First-principles data

| formula | symmetry | theory | result |
|---|---|---|---|
| Ba3LaBiS6 | R-3c | r2SCAN+rVV10 | ab-plane effective electron mass 1.5 m_0; electron mass parallel to the c-axis 1.4 m_0 |
| CsS$_3$Ta | Pnma | r2SCAN+rVV10 | conduction-band effective mass along a 0.79 m_0; m$_e$* along b 1.0 m_0; electron mass parallel to the c-axis 16 m_0 |
| HgI$_4$Pb$_2$ | R-3m | r2SCAN+rVV10 | ab-plane effective electron mass 0.27 m_0; electron mass parallel to the c-axis 1.1 m_0 |
| La$_2$NbO$_6$Rb | C2/m | r²SCAN | m$_e$* along b 1.4 m_0; effective electron mass at 8° to the a* axis 4.5 m_0; effective electron mass at 8° to the c direction 15 m_0 |
| Ba$_3$MgMo$_2$O$_9$ | C2 | r2SCAN+U | m$_e$* along b 0.71 m_0; electron effective mass along a direction 20° from [101] 4.4 m_0 |
| H$_6$KNa$_5$ | C2/m | r²SCAN | electron effective mass at 13° from the normal to the ab plane 0.33 m_0; effective electron mass at 13° to the a direction 0.60 m_0; m$_e$* along b 1.3 m_0 |
| C11H8AuCl2N | Cc | r2SCAN+rVV10 | m$_e$* along b 1.9 m_0; electron effective mass along a direction 2° from [10−1] 6.8 m_0; electron effective mass at 25° from the normal to the ab plane 32 m_0 |
| Hg$_2$MgS$_3$ | Cmc2$_1$ | r2SCAN+rVV10 | electron mass parallel to the c-axis 0.16 m_0; m$_e$* along b 0.16 m_0; conduction-band effective mass along a 0.17 m_0 |